Calculated properties

According to RPBE//rev-vdW-DF2, the surface reaction SiH₃Cl* → SiH₂Cl* + H* on silicon-terminated TaSi₂(10-12) precovered with 7.9 CH₃/nm² (supercell area of 1.53 nm²) (remark: the layer has a lower arrangement that the search missed; the surface itself rearranges) has a change in apparent activation energy relative to the clean surface, both measured from the gas phase of 1.11 eV.

According to r2SCAN+rVV10//rev-vdW-DF2, CH₂C(O)CHCO_ads on rhodium (100) (remark: the same calculation in rev-vdW-DF2 missed its lab check) has a formation energy relative to CH₄(g), H₂O(g) and H₂(g) of 3.68 eV.

According to r2SCAN molecular dynamics, one impact of a neutral 25 eV Xe atom on clean Si(100)-p(2×2) asymmetric-dimer surface after addition of 13.5 F/nm² (0° incidence, aim 0.1 Å from the highest Si atom, line of flight 1.30 Å from F at +0.8 Å and 1.50 Å from F at +0.6 Å relative to the top, T_slab = 0 K, at the peak of the force on the projectile) (remark: one trajectory, not a mean) has a total force on the impinging particle of 21.9 eV/Å, a projectile distance to the closest silicon atom of 1.96 Å and an E_kin of the projectile of 10.09 eV.

At the PBE0-D3(BJ) on r2SCAN+rVV10 geometries level, the reaction In-O + HCl → In-Cl + H-O of one molecule with one In-O bond in amorphous In2O3 (at one 2.21 Å bond picked for a low transition state, with the attacked In bonded to 5 O, and the leaving O to 4 In at angles of 91°, 97° and 155° to the bond) (remark: a learned potential made the glass) shows a calculated Eg (Γ point, unreacted cell without the molecule) of 2.79 eV.

At the PBEsol on HSE06 geometries level, an O vacancy paired with F substituting for O (V_O–F_O) in HfO₄Si (space group I4₁/amd, tetragonal) (charge -2, spin 1/2, about Cs symmetry, nucleus: O with 1 Si at 1.64 Å and 2 Hf at 2.05 to 2.32 Å, 2.32 Å from the atom with the most spin, mean of 2 alike) shows an isotropic hyperfine parameter a for ¹⁷O of -1.95 MHz, a ¹⁷O anisotropic hfi parameter (A∥ − a)/2 of -2.74 MHz, an e²qQ/h for ¹⁷O of -3.00 MHz and an atomic spin population (Voronoi partitioning) of 0.024 electrons.

According to HSE06, Zr substituting for Si paired with Ga substituting for Si (Zr_Si–Ga_Si) in quartz (O₂Si) (space group P3₂21, trigonal) (charge 0, spin 1/2, about C1 symmetry, nucleus: Si with 4 O at 1.60 to 1.62 Å, 4.18 Å from the atom with the most spin) (remark: HSE06, which gave the structure, may spread the hole too far; the isotropic part lacks core polarization) has a weakest principal silicon-29 hyperfine coupling of 0.04 MHz, a ²⁹Si A-tensor principal component of second-largest magnitude of -0.10 MHz and a ²⁹Si A-tensor eigenvalue of greatest magnitude of -0.72 MHz.

According to optB88-vdW//rev-vdW-DF2, SiH₃Cl* → SiH₃* + Cl* on Co-precovered, Si-terminated CoSi₂(111) (5.4 Co/nm²) (supercell area of 1.12 nm²) (remark: the same calculation in rev-vdW-DF2 missed its lab check on clean surfaces' barriers; the barrier may be too low, as DFT didn't follow the whole path) has an activation barrier for the back reaction starting from separately adsorbed products of 0.91 eV and an apparent activation energy relative to the gas-phase reactant of -1.65 eV.

At the optB88-vdW//rev-vdW-DF2 level, the reaction Cu(hfac)2* + O* → Cu(hfac)* + CF3C(O)2CHC(CF3)O* on Cu(111) (hfac: hexafluoroacetylacetonate) (remark: this method puts whole depositions too far uphill) shows an energy of reaction with all species adsorbed separately of 0.07 eV.